First-principles data

CsYIn2Br6 (space group R3) by PET-OMat-S (machine-learned potential) -> single-crystal elastic constant C44 3.88 GPa, polycrystalline Poisson's ratio ν (Hill average) 0.406, longitudinal wave velocity of the polycrystalline aggregate 1.930 km s⁻¹, aggregate shear-wave velocity VS 0.767 km s⁻¹, Debye characteristic temperature from elastic data 73.89 K
MgZrIrGa (space group F-43m) by SG4 -> single-crystal elastic constant C44 102.4 GPa, polycrystalline Poisson's ratio ν (Hill average) 0.339